Computed values

According to r2SCAN+rVV10, the ScSb(100)/BaWO<sub>4</sub>(001) interface (remark: this method failed a lab check: work of separation) has an ideal work of separation (W<sub>sep</sub>) of 0.993 J m-2.

At the r2SCAN+rVV10 level, the InSb(111)A/PtS<sub>2</sub>(0001) interface shows an ideal work of separation (W<sub>sep</sub>) of 0.375 J m-2 and a shortest film–substrate distance of 3.01 Å.

According to r2SCAN+rVV10, the Ti<sub>3</sub>B<sub>4</sub>(001)/Na<sub>2</sub>Te(111) interface (remark: this method failed a lab check: work of separation) has an ideal work of separation (W<sub>sep</sub>) of 0.423 J m-2.

At the r2SCAN+rVV10 level, the CaMg<sub>2</sub>Bi<sub>2</sub>(10-11)/BaS(100) interface shows an ideal work of separation (W<sub>sep</sub>) of 0.650 J m-2, a shortest film–substrate distance of 2.47 Å and an interfacial dipole of 1.42 eV.

At the r2SCAN+rVV10 level, the ZrB<sub>2</sub>(0001)/SrZn<sub>2</sub>P<sub>2</sub>(0001) interface (remark: this method failed a lab check: work of separation) shows an ideal work of separation (W<sub>sep</sub>) of 2.62 J m-2.

According to r2SCAN+rVV10, the TiSi<sub>2</sub>(010) [Fddd]/As(0001) interface has an ideal work of separation (W<sub>sep</sub>) of 0.976 J m-2, a shortest film–substrate distance of 2.47 Å and a CPD of 0.178 eV.

According to r2SCAN+rVV10, Fm-3m KF(100) on P-3m1 CaCd2As2(0001) has an ideal work of separation (W<sub>sep</sub>) of 0.468 J m-2, a shortest film–substrate distance of 2.39 Å and an interfacial dipole of -1.53 eV.

At the r2SCAN+rVV10 level, the Sr<sub>2</sub>Sn(100)/SnWO<sub>4</sub>(010) interface shows an ideal work of separation (W<sub>sep</sub>) of 1.98 J m-2, a shortest film–substrate distance of 2.43 Å and an interfacial dipole of -1.59 eV.

At the r2SCAN+rVV10 level, Imma Zn2SnO4(001) [spinel (100)] on I-42d CdSnAs2(100), fit 2 shows an ideal work of separation (W<sub>sep</sub>) of 0.599 J m-2, a shortest film–substrate distance of 1.86 Å and an interfacial dipole of -0.561 eV.

According to r2SCAN+rVV10, the SrS<sub>2</sub>(001)/hexagonal CdS(10-10) interface has an ideal work of separation (W<sub>sep</sub>) of 0.512 J m-2, a shortest film–substrate distance of 2.61 Å and an interfacial dipole of -0.257 eV.

According to r2SCAN+rVV10, the PbClF(001)/MgF<sub>2</sub>(100) interface has an ideal work of separation (W<sub>sep</sub>) of 0.202 J m-2, a shortest film–substrate distance of 2.74 Å and an interfacial dipole of -0.184 eV.

At the r2SCAN+rVV10 level, Imm2 Cu2SnTe3(010) on P-6m2 WC(10-10) shows an ideal work of separation (W<sub>sep</sub>) of 1.33 J m-2, a shortest film–substrate distance of 2.03 Å and a CPD of -1.05 eV.